{"formula": "Mg8IrGa2", "sg": "C2/m", "xc": "r2SCAN", "unscreened Drude plasma energy [eV]": 4.94, "lowest of the three principal unscreened plasma energies [eV]": 4.59, "lowest plasmon energy [eV]": 12.64, "plasmonic quality factor −ε1/ε2 at 633 nm": 0.34, "solar energy absorption of an opaque layer [%]": 33, "luminous transmittance of a 10 nm thick film [%]": 16}
{"formula": "CoHf2Sc", "sg": "No. 62", "xc": "r2SCAN", "σ_abs/V for a small spherical nanoparticle in water at λ = 400–700 nm [μm²/μm³]": 14, "σ_abs/V for a small spherical nanoparticle in water at λ = 700–1350 nm [μm²/μm³]": 4.7}
{"formula": "In5Y3", "sg": "No. 65", "xc": "r2SCAN", "spectral reflectance R(λ) at 450 nm [%]": 58, "spectral reflectance R(λ) at 550 nm [%]": 57, "spectral reflectance R(λ) at 633 nm [%]": 58, "spectral reflectance R(λ) at 650 nm [%]": 59}
{"formula": "Yb2Mn2O7", "sg": "Fd-3m", "xc": "r²SCAN+U", "electron DOS effective mass [m0]": 9.3, "300 K effective density of conduction-band states NC [cm^-3]": 7.1e+20, "splitting between the lowest CB and the next like-spin CB [eV]": 0.00, "energy distance to the bottom of the conduction band of opposite spin [eV]": 0.55, "effective hole mass [m0]": 6.3, "hole DOS mass mdh [m0]": 5.7}
{"formula": "CuNiO4Sn", "sg": "No. 74", "xc": "r²SCAN+U", "magnetic moment on the copper atom [Bohr magnetons]": -0.62, "magnetic moment on the nickel atom [Bohr magnetons]": 1.64}
{"formula": "CCr3Ta3", "sg": "No. 227", "xc": "r2SCAN", "mean atoms-in-molecules (AIM) basin volume for Ta [Å3]": 14.4, "mean atoms-in-molecules (AIM) basin volume for Cr [Å3]": 13.2, "mean atoms-in-molecules (AIM) basin volume for C [Å3]": 11.0}
{"formula": "AsCu5", "sg": "No. 67", "xc": "r2SCAN", "imaginary dielectric function ε2 (interband only) at 0.5 eV": 93, "imaginary dielectric function ε2 (interband only) at 0.75 eV": 84, "imaginary dielectric function ε2 (interband only) at 1 eV": 58, "imaginary dielectric function ε2 (interband only) at 1.25 eV": 41, "imaginary dielectric function ε2 (interband only) at 1.5 eV": 30, "imaginary dielectric function ε2 (interband only) at 2 eV": 19}
{"formula": "Ce2NaRb3S6", "sg": "No. 12", "xc": "r²SCAN+rVV10", "ΔHf [eV atom⁻¹]": -1.82}
{"formula": "Mn2Se3", "sg": "No. 166", "xc": "r²SCAN+rVV10", "volume per atom [Å3/atom]": 20.8}
{"formula": "NaTlWCl6", "sg": "P-31c", "xc": "r²SCAN+U+rVV10", "energy separation to the next valence band of the same spin [eV]": 0.10}
{"formula": "B4BaF2O6", "sg": "No. 9", "xc": "r²SCAN+SOC", "SOC-corrected r2SCAN band gap [eV]": 5.89}
{"formula": "AgBr6LiOs", "sg": "No. 163", "xc": "r²SCAN+rVV10", "energy separation to the next valence band of the same spin [eV]": 0.34}
{"formula": "NaBaCr2F9", "sg": "P21/c", "xc": "r²SCAN+U", "maximum sphere-projected spin moment [Bohr magnetons]": 2.37, "total energy of the lowest non-AM ordering minus that of the lowest AM ordering [meV per magnetic atom]": -1.0}
{"formula": "lithium metaperiodate (LiIO4)", "sg": "No. 14", "xc": "r2SCAN", "modulus of the iodine nuclear quadrupole coupling e²Qq/h [MHz]": 54.6, "highest ν_NQR(I) [MHz]": 15.2}
{"formula": "CaCs2F4", "sg": "No. 139", "xc": "r2SCAN", "modulus of the calcium nuclear quadrupole coupling e²Qq/h [MHz]": 0.552, "highest ν_NQR(Ca) [MHz]": 0.118}
{"formula": "BiCaPd14", "sg": "No. 123", "xc": "r2SCAN", "first-neighbor distance r(Pd–Pd) [Å]": 2.77, "closest Ca–Pd contact distance [Å]": 2.82, "closest Pd–Bi contact distance [Å]": 2.82}